DFT results

## a-GaZnO (Ga:Zn = 5:1), Ga atom (neighbours O at 1.83, 1.86, 1.90 and 1.93 Å; nearest metal Ga at 2.95 Å; 3.47 Å from the defect) at interstitial H (charge +1; as a hydroxyl; nearest metals Ga at 2.4 Å, Ga at 2.5 Å, Ga at 2.9 Å, Ga at 3.1 Å and Zn at 3.3 Å)
HSE06 on r2SCAN geometries results
remark: such values missed their lab check; a learned potential made the glass
⁷¹Ga quadrupole coupling constant (C_Q): -33.2 MHz
quadrupole asymmetry parameter η: 0.85

## a-GaZnO (Ga:Zn = 2:1), Ga atom (bonded to 4 O; 3.80 Å from the defect) at an O vacancy holding two H (charge 0; as two H on metals; the missing O was bonded to 2 Ga and 2 Zn; nearest metals Ga at 2.2 Å, Ga at 2.4 Å, Zn at 2.5 Å, Zn at 2.6 Å and Ga at 3.6 Å)
r2SCAN meta-GGA results
remark: such values missed their lab check; a learned potential made the glass; the sign means little, as η is near 1
⁷¹Ga quadrupole coupling constant (C_Q): -13.1 MHz
quadrupole asymmetry parameter η: 0.90

## non-crystalline In–Ga–Zn oxide with [In]:[Ga]:[Zn] = 1:4:1, Ga atom (bonded to 4 O; 3.84 Å from the defect) at an O vacancy holding one H (charge +1; as H on metal; the missing O was bonded to 1 In, 2 Ga and 1 Zn; nearest metals Ga at 1.8 Å, Zn at 2.1 Å, Ga at 2.3 Å, In at 2.4 Å and Ga at 3.5 Å)
HSE06 on r2SCAN geometries results
remark: such values missed their lab check; a learned potential made the glass; the sign means little, as η is near 1
⁷¹Ga quadrupole coupling constant (C_Q): 19.4 MHz

## a-InGaO (In:Ga = 1:5), Ga atom (bonded to 4 O; 2.46 Å from the defect) at an O vacancy holding two H (charge +2; as one H on metal and a hydroxyl; the missing O was bonded to 1 In and 2 Ga; nearest metals Ga at 1.8 Å, Ga at 1.9 Å, In at 2.5 Å, Ga at 3.2 Å and Ga at 3.6 Å)
HSE06 on r2SCAN geometries results
remark: such values missed their lab check; a learned potential made the glass; the sign means little, as η is near 1
⁷¹Ga quadrupole coupling constant (C_Q): -16.4 MHz

## a-InGaO (In:Ga = 1:2), Ga atom (bonded to 4 O; 3.39 Å from the defect) at interstitial H (charge -1; as H on metal; nearest metals Ga at 1.7 Å, In at 1.9 Å, Ga at 3.0 Å, Ga at 3.3 Å and In at 3.3 Å)
r2SCAN meta-GGA results
remark: such values missed their lab check; a learned potential made the glass; usually not the lowest form at this charge
⁷¹Ga quadrupole coupling constant (C_Q): 18.1 MHz
quadrupole asymmetry parameter η: 0.38

## non-crystalline In–Ga–Zn oxide with [In]:[Ga]:[Zn] = 3:1:1, Ga atom (bonded to 5 O; to 4 O without the defect; 3.36 Å from the defect) at interstitial H (charge +1; as a hydroxyl; nearest metals Zn at 2.3 Å, In at 2.6 Å, In at 2.6 Å, In at 2.6 Å and In at 3.0 Å)
LAK on r2SCAN geometries results
remark: such values missed their lab check; a learned potential made the glass; the structure isn't a minimum in HSE06; includes a lasting rearrangement of the glass
⁷¹Ga quadrupole coupling constant (C_Q): 19.9 MHz

## non-crystalline In–Ga–Zn oxide with [In]:[Ga]:[Zn] = 2:3:1, Ga atom (bonded to 4 O at 1.84 to 1.91 Å), defect-free, quenched sample 4
HSE06 on r2SCAN geometries results
remark: such values missed their lab check; a learned potential made the glass
⁷¹Ga quadrupole coupling constant (C_Q): 12.6 MHz

## a-GaZnO (Ga:Zn = 1:1), Ga atom (bonded to 4 O; 3.65 Å from the defect) at an O vacancy (charge 0; the missing O was bonded to 2 Ga and 1 Zn; nearest metals Ga at 1.5 Å, Ga at 1.6 Å, Zn at 2.3 Å, Zn at 3.3 Å and Ga at 3.6 Å)
HSE06 on r2SCAN geometries results
remark: such values missed their lab check; a learned potential made the glass
⁷¹Ga quadrupole coupling constant (C_Q): 16.7 MHz

## non-crystalline In–Ga–Zn oxide with [In]:[Ga]:[Zn] = 1:2:1, Ga atom (bonded to 4 O; 3.96 Å from the defect) at an O vacancy (charge +2; the missing O was bonded to 2 Ga and 1 Zn; nearest metals Ga at 1.9 Å, Zn at 2.3 Å, Ga at 2.6 Å, Zn at 3.2 Å and Zn at 3.2 Å)
LAK on r2SCAN geometries results
remark: such values missed their lab check; a learned potential made the glass
⁷¹Ga quadrupole coupling constant (C_Q): -19.8 MHz

## amorphous Ga2O3, Ga atom (bonded to 4 O at 1.82 to 1.89 Å) (the 2nd highest in coupling of 4 such), defect-free, quenched sample 8
HSE06 on r2SCAN geometries results
remark: such values missed their lab check; a learned potential made the glass; the sign means little, as η is near 1
⁷¹Ga quadrupole coupling constant (C_Q): 18.6 MHz

## amorphous In-Ga-Zn oxide (In:Ga:Zn = 1:3:2), Ga atom (with a share of the trapped electrons; neighbours O at 1.95, 1.95 and 1.98 Å; nearest metal Zn at 2.56 Å; 1.46 Å from the defect) at an O vacancy with one H 2.6 Å away (charge -1; as H on metal; the missing O was bonded to 1 Ga and 3 Zn; the metals nearest to the vacant site are Ga at 1.5 Å, Zn at 1.7 Å, Zn at 1.8 Å, Zn at 3.0 Å and Ga at 3.3 Å)
LAK on r2SCAN geometries results
remark: such values missed their lab check; a learned potential made the glass; metals trap two of the electrons, and in HSE06 such forms are almost never as stable as charge +1
⁷¹Ga quadrupole coupling constant (C_Q): 18.4 MHz
quadrupole asymmetry parameter η: 0.73

## non-crystalline In–Ga–Zn oxide with [In]:[Ga]:[Zn] = 3:2:1, Ga atom (bonded to 4 O; 2.79 Å from the defect) at interstitial H (charge +1; as a hydroxyl; nearest metals In at 2.6 Å, In at 2.7 Å, In at 2.7 Å, Ga at 2.8 Å and In at 3.0 Å)
LAK on r2SCAN geometries results
remark: such values missed their lab check; a learned potential made the glass
⁷¹Ga quadrupole coupling constant (C_Q): 22.9 MHz